First-principles data

## Ti2WRu [P4/mmm], neutral Ru-on-W antisite, 32-atom cell
r2SCAN+D3(BJ) results
N(E) within ~0.4 eV of EF: 0.707 states/eV per atom

## La3SnO3 [P-1], substitutional As impurity at the O site (site 3 of 3), 1 in 12
r2SCAN+rVV10 results
N(E) within ~0.4 eV of EF: 0.194 states/eV per atom

## Pd5CdP [P4/mmm], substitutional As impurity at the P site, 1 in 4
HSE06 results
substitution energy: 0.46 eV

## Ni2Si(010) [Pmmn], 7.5 Å film
MGGAC results
N(E) within ~0.2 eV of EF: 0.584 states/eV per atom

## In16PoS15Se8 [Cm]
DD-r2SCANH results
calculated maximum gap around the Fermi energy: 3.031 eV
calculated energy separation between the highest filled and lowest empty states: 3.031 eV

## WMo3S3Se5 [Pm], Sb substituting for Se (site 4 of 5), 1 in 10
HSE06+D3(BJ) results
remark: doubtful
total magnetic moment per cell: 0.250 μ_B
largest atomic spin magnetic moment: 0.082 μ_B

## PtAu2 [P-3m1], (11-20) surface, 4.3 Å film
PBEsol results
N(E) within ~0.2 eV of EF: 0.873 states/eV per atom

## TaCo2Al [Fm-3m], Cd substituting for Al, 1 in 8
SCAN+rVV10 results
remark: doubtful
electron spin polarization in an energy window around EF: 89.12 %

## AgSn(100) [I4/m], 10.6 Å film
GAM results
workfunction: 4.03 eV

## MgGeN2 [I-42d], (110) surface, 5.0 Å film
revTPSS results
remark: doubtful: it includes the strain energy of another functional's geometry
surface energy: 1.84 J/m^2

## stannite Cu2CdSiTe4 [I-42m], Fe substituting for Cu, 1 in 8
MVS results
total magnetic moment per cell: 3.012 μ_B
largest atomic spin magnetic moment: 2.985 μ_B

## Mg2CdTeO6 [R3], neutral missing Te atom, 40-atom cell
PBEsol results
total magnetic moment per cell: 6 μ_B
largest atomic spin magnetic moment: 0.719 μ_B